First-principles data

With r2SCAN meta-GGA, we obtain for Ti<sub>5</sub>Mn<sub>4</sub>Cu (space group P4/mmm, No. 123) (remark: doubtful) a formation energy per atom of -0.1 eV/atom. With HSE06 hybrid DFT, we obtain for LaPd4AlIn (space group I-4m2) (remark: doubtful: it includes the strain energy of another functional's geometry) a formation energy per atom of -0.9 eV/atom. With MS-PBEl, we obtain for ZrRu2Si2 (space group I4/mmm) a formation energy per atom of -0.8 eV/atom. With DFT (PBEsol), we obtain for BaSrAu<sub>4</sub> (space group P6/mmm, No. 191) a formation energy per atom of -0.7 eV/atom. Calculations on NbNiGe (space group Pnma, No. 62) with MACE-MPA-0 (machine-learned potential) yield a formation energy per atom of -0.5 eV/atom. Calculations on a sheet of Nb<sub>2</sub>Se<sub>3</sub> (space group P3m1, No. 156) (1L) with PET-OMAD-S (machine-learned potential) (remark: doubtful: it includes the strain energy of another functional's geometry) yield a formation energy per atom of -0.9 eV/atom. Calculations on Cu<sub>8</sub>Li<sub>3</sub>Zn<sub>3</sub> (space group C2/m, No. 12) with DFT (PBEsol) yield a formation energy per atom of -0.1 eV/atom. With DFT-LDA, we obtain for Ga6TeSe2S3 (space group P3m1) (remark: doubtful: it includes the strain energy of another functional's geometry) a formation energy per atom of -0.5 eV/atom. Calculations on Ca<sub>3</sub>SO<sub>5</sub> (space group Imm2, No. 44) with MACE-MPA-0 (machine-learned potential) yield a formation energy per atom of -2.0 eV/atom. With OFR2, we obtain for ZrIr6Al5 (space group Cmmm) (remark: doubtful: it includes the strain energy of another functional's geometry) a formation energy per atom of -0.9 eV/atom. Calculations on SnP<sub>2</sub> (space group Pa-3, No. 205) with r2SCAN meta-GGA (remark: doubtful) yield a formation energy per atom of 0.0 eV/atom. With DFT (PBEsol), we obtain for ScZr<sub>4</sub>Cu (space group P4/mmm, No. 123) a formation energy per atom of -0.1 eV/atom. With GAM, we obtain for Nb2RuTe4 (space group C2/m) (remark: doubtful: it includes the strain energy of another functional's geometry) a formation energy per atom of 0.1 eV/atom. With PET-OMat-S (machine-learned potential), we obtain for BaTlSb (space group P6<sub>3</sub>mc, No. 186) a formation energy per atom of -0.7 eV/atom. Calculations on a sheet of MnRuSe<sub>2</sub> (space group P-4m2, No. 115) (1L) with rVV10 yield a formation energy per atom of -0.1 eV/atom. Calculations on W<sub>2</sub>Co (space group I4/mcm, No. 140) with r2SCAN-L (remark: doubtful: it includes the strain energy of another functional's geometry) yield a formation energy per atom of 0.1 eV/atom. Calculations on Ba<sub>2</sub>Pd<sub>6</sub>GaAs (space group R-3m, No. 166) with PET-MAD-S 1.6 (machine-learned potential) yield a formation energy per atom of -0.7 eV/atom. Calculations on Bi3InTe6 (space group Cmc21) with SCAN+rVV10 (remark: doubtful: it includes the strain energy of another functional's geometry) yield a formation energy per atom of -0.1 eV/atom. Calculations on In<sub>2</sub>Al<sub>3</sub>P<sub>3</sub>As<sub>2</sub> (space group Imm2, No. 44) with MACE-MPA-0 (machine-learned potential) yield a formation energy per atom of -0.4 eV/atom. Calculations on a sheet of Ga<sub>6</sub>Te<sub>2</sub>Se<sub>3</sub>S (space group Cm, No. 8) (1L) with revTPSS (remark: doubtful: it includes the strain energy of another functional's geometry) yield a formation energy per atom of -0.5 eV/atom. Calculations on CaLa<sub>2</sub>AgAu<sub>5</sub> (space group Amm2, No. 38) with r2SCAN meta-GGA yield a formation energy per atom of -0.8 eV/atom. With DFT (PBEsol), we obtain for KV<sub>2</sub>Br<sub>6</sub> (space group P-31m, No. 162) a formation energy per atom of -1.2 eV/atom. Calculations on In3Al3S2Te4 (space group Cm) with DFT-LDA (remark: doubtful: it includes the strain energy of another functional's geometry) yield a formation energy per atom of -0.4 eV/atom. With PET-MAD-S 1.6+D3(BJ) (machine-learned potential), we obtain for InSbSTe<sub>2</sub> (space group Pm, No. 6) a formation energy per atom of -0.4 eV/atom. Calculations on MgZnSe<sub>2</sub> (space group P3m1, No. 156) with DFT-LDA yield a formation energy per atom of -0.9 eV/atom. Calculations on durangite (NaAlAsO<sub>4</sub>F) with optPBE-vdW (remark: doubtful: it includes the strain energy of another functional's geometry) yield a formation energy per atom of -2.4 eV/atom. With MS0, we obtain for V<sub>4</sub>Ni<sub>2</sub>P<sub>3</sub> (space group Amm2, No. 38) (remark: doubtful: it includes the strain energy of another functional's geometry) a formation energy per atom of -0.7 eV/atom. With r2SCAN meta-GGA, we obtain for WMoCr (space group P4/nmm, No. 129) a formation energy per atom of 0.2 eV/atom. With PET-MAD-S 1.6 (machine-learned potential), we obtain for Zn<sub>2</sub>Ga<sub>4</sub>Se<sub>5</sub>S<sub>3</sub> (space group Pm, No. 6) (remark: doubtful: it includes the strain energy of another functional's geometry) a formation energy per atom of -0.7 eV/atom. With r2SCAN meta-GGA, we obtain for CdPtGe (space group Pnma, No. 62) a formation energy per atom of -0.3 eV/atom. Calculations on HfVSnS<sub>6</sub> (space group Cm, No. 8) with r2SCAN+D3(BJ) yield a formation energy per atom of -1.1 eV/atom. With r2SCAN+rVV10, we obtain for Rb3CoH6 (space group Fm-3m) a formation energy per atom of -0.3 eV/atom.